First-principles data

DFT (LDA) run on Ge3C2 (space group Imm2), (110) surface, 8.1 Å film finished: valence band maximum below the vacuum level = 4.81 eV
DFT-PBEsol run on (10-10) Ge2Pd6Sb surface (space group P-62m), 18.5 Å thick film finished: density of electronic states g(E) within roughly 0.2 eV on either side of the Fermi level = 0.239 states/eV per atom